Calculations on Tl2MgCl4 in I4/mmm with r2SCAN yield a K0 of 27 GPa.
With r2SCAN+D4, we obtain for tetragonal Sc4SbTe3 in I4/mmm a K0 of 69 GPa.
Calculations on half-Heusler TiPdSn in F-43m with r2SCAN yield a K0 of 132 GPa.
Calculations on cubic MgPd2Si in Fm-3m with r2SCAN yield a K0 of 146 GPa.
Calculations on orthorhombic InSbTe in Pnma with r2SCAN+rVV10 yield a K0 of 25 GPa.
With r2SCAN, we obtain for Ca3Al3N5 in P-1 a K0 of 123 GPa.
With r2SCAN, we obtain for monoclinic Ti3CO3 in P21/m a K0 of 167 GPa.
With r2SCAN, we obtain for orthorhombic Cu2CdGeSe2S2 in Pmn21 a K0 of 69 GPa.
Calculations on Mg2CdZn2S5 in Cmc21 with r2SCAN yield a K0 of 66 GPa.
Calculations on orthorhombic Ce3Sn5 in Cmcm with r2SCAN yield a K0 of 56 GPa.
Calculations on La2Y2Rh3 in I213 with r2SCAN yield a K0 of 67 GPa.
With r2SCAN+U, we obtain for tetragonal NiFe2O4 (NFO) in P4122 a K0 of 198 GPa. As measured, NiFe2O4 (Fd-3m) has a bulk modulus of 198.2 GPa.
With r2SCAN+rVV10, we obtain for monoclinic CdAl4As4Se in Cm a K0 of 72 GPa.
With r2SCAN+rVV10, we obtain for rhombohedral Mo3Te3Se in R-3 a K0 of 38 GPa.
Calculations on orthorhombic CuCd2 in Fddd with r2SCAN yield a K0 of 79 GPa.
With r2SCAN, we obtain for rhombohedral BiSc4Te3 in R-3m a K0 of 65 GPa.
With r2SCAN, we obtain for TaNi6In in P4/mmm a K0 of 204 GPa.
With r2SCAN, we obtain for OsGe in P213 a K0 of 196 GPa.
With r2SCAN+rVV10, we obtain for wurtzite-derived Zn3WN4 a K0 of 166 GPa.
With r2SCAN+U, we obtain for monoclinic BaV3O8 in P21/m a K0 of 73 GPa.
With r2SCAN, we obtain for rhombohedral HfTiCN in R3m a K0 of 264 GPa.
Calculations on TlBrF in Pm with r2SCAN yield a K0 of 19 GPa.
Calculations on monoclinic GaCrO3 in C2/c with r2SCAN yield a K0 of 193 GPa.
Calculations on orthorhombic AuGe2 in Pnnm with r2SCAN yield a K0 of 84 GPa.